DFT results

Ti_Sc (site 2 of 2) in Sc3ZrPd12 (space group P4/mmm, tetragonal) (1 in every 6 substituted) was studied in DFT-r2SCAN, where its average DOS within approximately ±0.4 eV of the Fermi level equals 0.466 states/eV per atom.
Within DFT-PBEsol, Cd_Ir in IrAl3 (space group P63/mmc, hexagonal) (with 5.56% cadmium) (remark: doubtful: the cells may differ in a second way, such as a distortion that only some of them made, so their differences needn't come from the stated change) is found to have an average DOS within approximately ±0.4 eV of the Fermi level of 0.222 states/eV per atom.